Computed values

At the HSE06@PBE level, Ge4N4OS in Cm (+2% uniaxial strain along [010]) shows a computed smallest direct gap of 4.046 eV.
According to r²SCAN+D3(BJ), Sc2AlB3N6 in P3m1 has a N(E) within ~0.4 eV of EF of 0.319 states/eV per atom.
According to B3LYP, wurtzite HgTe in P6_3mc (started as Cmc21) has a computed smallest direct gap of 0.503 eV. Experiment gives HgTe (zincblende, F-43m) a band gap of 0.0 eV (298 K, zero-gap, direct).
According to PET-OMAD-S+D3(BJ) (machine-learned potential), magnesium cadmium zinc selenide (MgCd2Zn3Se6) in P31m (-1.2% uniaxial strain along [1-100]) has a strain energy per atom of 0.591 meV per atom and a uniaxial stress (tension positive) of -0.657 GPa.
According to LDA, corundum-type Ti2O3 in R-3c (remark: doubtful) has a N(E) within ~0.2 eV of EF of 0.409 states/eV per atom.
According to PBEsol, the Mn-Fe-Co compound MnFe2Co in Cmmm (+4.5% biaxial strain in the (100) plane) has a N(E) within ~0.2 eV of EF of 1.143 states/eV per atom, an average band velocity magnitude at EF of 2.536 10⁵ m/s, a spin polarization near the Fermi level of 16.21 %, a largest on-site spin moment of 2.426 μB and a mean in-plane stress σ∥ (positive = tensile) of 12.48 GPa.
At the PET-OMat-S (machine-learned potential) level, the Pd-Co-Ni compound PdCoNi6 in P4/mmm shows a frequency of the lowest Γ-point optical mode (negative values denote imaginary frequencies) of 128.2 cm^-1.
According to PBEsol, potassium platinum carbide (K2PtC2) in P-3m1 (remark: doubtful) has an orientationally averaged effective hole mass (harmonic average) of 0.462 m0.
At the HSE06@PBE level, GeHfO3 in Pm-3m shows a computed band gap of 2.8 eV.
At the PBE level, the Co-Ir-Ni-Cu compound Co2Ir2NiCu3 in P1 (-0.8% biaxial strain in the (001) plane) shows a unit cell dimension a of 4.468 angstrom, a unit cell dimension b of 5.167 angstrom, a c-axis lattice parameter of 8.634 angstrom, a mass per unit volume of 12.71 g cm⁻³, an average nearest-neighbor distance of 2.503 angstrom and a smallest first-neighbour distance of cobalt of 2.451 angstrom.
At the PET-OMat-S (machine-learned potential) level, B3PAsSb in Cm shows a GH of 106.8 GPa, a VRH Young's modulus of 248.4 GPa, a Poisson's ratio (Voigt–Reuss–Hill average) of 0.162, an empirically predicted hardness HV of 16.13 GPa, an aggregate compressional wave velocity VP of 7.303 km s⁻¹ and a shear sound speed (polycrystalline) of 4.636 km s⁻¹.
At the PBEsol level, ZrSiTe in P4/nmm shows a GH of 55.40 GPa, a VRH Young's modulus of 133.1 GPa, a C11 of 200.7 GPa, a C12 of 54.09 GPa, a C13 of 58.30 GPa and a C33 of 59.22 GPa.